NaPt2S3 (R-3m) | DFT (r2SCAN) | enthalpy of formation -0.7 eV per atom